formula  space group  system  method  remark  result
diamond-cubic germanium  Fd-3m, No. 227  V_{Ge}–Ga_{Ge} pair, at the measured lattice, charge 0, spin 1/2, about Cs symmetry, nucleus: Ge with 4 Ge at 2.45 to 2.46 Å, 6.29 Å from the atom with the most spin, mean of 2 alike  HSE06  sensitive to the k-mesh; rough, as it's sensitive to the k-mesh; the isotropic part lacks core polarization  ⁷³Ge A-tensor principal component with the smallest absolute value -6.41 MHz; ⁷³Ge A-tensor principal component (second largest in magnitude) -6.61 MHz; principal ⁷³Ge HFCC of greatest magnitude -9.25 MHz
amorphous-phase InGaZnO4  -  O atom (neighbours Zn at 1.95 Å (which has 4 O), Zn at 1.98 Å (3 O), In at 2.08 Å (5 O), Zn at 2.23 Å (5 O); 2.74 Å from the defect) at an O vacancy with one H 4.2 Å away (charge -1; as H on metal; the missing O was bonded to 2 In, 1 Ga and 1 Zn; the metals nearest to the vacant site are In at 1.6 Å, In at 2.0 Å, Zn at 2.2 Å, Ga at 3.3 Å and Ga at 3.4 Å)  r²SCAN  such values missed their lab check; a learned potential made the glass; metals trap two of the electrons, and in HSE06 such forms are almost never as stable as charge +1  ¹⁷O C_Q 2.24 MHz; electric field gradient asymmetry parameter 0.65
bare amorphous Al2O3  -  one impact of a neutral 15 eV Ar atom, incident along the normal, aimed at a point 0.1 Å from the highest Al atom, on a line that passes 0.10 Å from Al 0.5 Å below the top and 1.69 Å from O at the top, slab at 0 K, at the moment of the greatest force on the projectile  PBEsol on r²SCAN geometries  not checked against measurements; one trajectory, not a mean; a learned potential made the glass  potential energy referenced to the undisturbed surface and a distant projectile 8.12 eV
isolated slab with 8 metal-atom layers built from bulk P21/c Hf0.5Zr0.5O2 in the (110) orientation  -  cations ordered in alternating Hf and Zr planes, 3 HCl per surface, in-plane cell area 38 Å²  r²SCAN+rVV10  not checked against measurements; sensitive to the arrangement of H  Δd_7,8/d_bulk (cation layers counted from the higher-vacuum-level face) 6.4 %
SiO2 on the (0001) and (000-1) surfaces of 4H-SiC  -  Si atom (bonded to 3 C at 1.80 to 1.81 Å; 2.4 Å from the defect's centre; 3.6 Å into the 4H-SiC from the interface at the Si face (0001) of 4H-SiC) at a C vacancy (charge +2; 1.3 Å into the 4H-SiC from the interface at the Si face (0001) of 4H-SiC) in a stack  HSE06 ΔSCF  atoms' shifts narrowly missed their lab check; one small model of the interface; atoms move off their sites; the frozen core made Si's shifts 12% too large in test molecules  Si 2p XPS chemical shift from the mean binding energy in the defect-free 4H-SiC interior 1.83 eV
amorphous 2:1:1 indium-gallium-zinc oxide  -  nearest metal to an H on metal at an O vacancy holding one H (charge +1)  r²SCAN ΔSCF  not checked against measurements; a learned potential made the glass; without the cell's charged background, about 0.2 eV higher per unit of positive charge  Ga 2p ⟨ΔE_b⟩ over 8 Ga sites (zero at the mean Ga binding energy of the film without defects) 0.25 eV; lowest Ga 2p binding energy shift among 8 Ga sites with respect to the Ga average in the defect-free film -0.08 eV; maximum ΔE_B(Ga 2p) over 8 Ga-occupied sites, referenced to the mean for Ga in the defect-free film 0.60 eV
the reaction CH3CH2OH* → CH3CH2O* + H* on Ir(111) precovered with 7.8 Cl per nm²  -  1.03 nm² cell  harmonic transition-state theory on optB88-vdW//rev-vdW-DF2  the same calculation in rev-vdW-DF2 missed its lab check on clean surfaces' barriers; the layer rearranges into a higher form than its reference, and a lower one may exist; the search may have missed a lower arrangement of the layer  base-10 logarithm of the forward reaction rate constant in s⁻¹ at 200 °C -0.7; base-10 logarithm of the forward reaction rate constant in s⁻¹ at 300 °C 1.6; base-10 logarithm of the forward reaction rate constant in s⁻¹ at 400 °C 3.3; log10 of the reverse rate constant in s⁻¹ at 300 °C, per site at unit coverages 9.1; log10 of the reactive sticking coefficient at 300 °C, neglecting site blocking by the layer -9.0
gas-phase dissociative ionization e⁻ + HfCl2(NMe2)2 → HfCl2(NMe2) + NMe2⁺ (rearranged) + 2 e⁻  -  -  B2GP-PLYP-D3(BJ)//ωB97X-D3(BJ)  not checked against measurements  thermodynamic threshold (T = 0 K) 9.98 eV
rutile titania  -  Mg_{Ti}–Mg_{Ti} pair, charge -1, spin 1/2, about C1 symmetry, nucleus: Mg with 6 O at 1.90 to 2.07 Å, part of the defect, 2.07 Å from the atom with the most spin  HSE06  this charge is never the stable one  spin-up minus spin-down electron count in the atom's Voronoi cell -0.001 electrons; PAW-sphere s spin population of the atom -0.001 electrons; p-orbital spin population in the atom's PAW sphere -0.001 electrons
W on Zn's site with added H near the interface of amorphous Al2O3 on amorphous InGaZn4O7  -  6.9 Å into the amorphous InGaZn4O7 from interface 1  HSE06  one site in one model; this method missed its lab check  isotropic W-183 hyperfine coupling constant of the atom with the largest spin density, charge state +4 -10.6 MHz
PtAl2  Fm-3m  interstitial N next to a vacancy of Al  LAK + defect scattering theory  not checked against measurements; only metastable, as the same atoms are lower as a pair  specific residual resistivity (dilute limit) 17.4 μΩ cm per at.%
initially bare Ru(10-10), after adsorbing 13.1 Br per nm²  -  reaction Br(g) → Br(surface), 0.92 nm² cell  RPBE//r²SCAN+rVV10  r2SCAN+rVV10 missed its lab check; a rebuilt layer, which a real surface needn't reach; its electronic state is in doubt; r2SCAN+rVV10's magnetism here may be an artefact  average ΔE of reaction over the coverage range from zero to the present coverage -2.08 eV
ligand-exchange pathway from Ga(C2H5)(CH3)2 + Zn(C2H5)2 to Ga(C2H5)2(CH3) + Zn(C2H5)(CH3) in the gas phase  -  -  PBE0-D3(BJ)//ωB97X-D3(BJ)  not checked against measurements  298 K reaction enthalpy -5.5 kJ mol⁻¹
reaction Pt(MeCp)(CH3)3* → Pt(MeCp)(CH3)2* + CH3* on Pt(111)  -  -  harmonic transition-state theory on r²SCAN+rVV10//rev-vdW-DF2  the same calculation in rev-vdW-DF2 missed its lab check on barriers; an adsorbate's ring lies on the surface, and has nearly left its metal; only an estimate, as no saddle converged  log10 of the reverse rate constant in s⁻¹ at 300 °C, per site at unit coverages -14.5
4H-carborundum  -  S_{C}–S_{C} pair, 4H polytype, charge +1, spin 1/2, on the hexagonal site of C and the quasi-cubic site of C, about Cs symmetry, nucleus: S with 4 Si at 2.17 to 2.55 Å, part of the defect, 3.36 Å from the atom with the most spin  DD-PBE0 on HSE06 geometries  the isotropic part lacks core polarization  isotropic ³³S hyperfine constant 4.65 MHz; dipolar part T of the ³³S hyperfine tensor (A∥ = A_iso + 2T) 0.10 MHz
2H-WS2 (P63/mmc) with Se on 2.08% of the S sites (7.7×10²⁰ cm⁻³)  -  bulk layered crystal, periodic array of neutral dopants, at the undoped r2SCAN+rVV10 lattice, no spin-orbit coupling  TASK on r²SCAN+rVV10 geometries  the same calculation in HSE06 missed its lab check  calculated doped-minus-undoped band gap difference using the host-like band edges -0.009 eV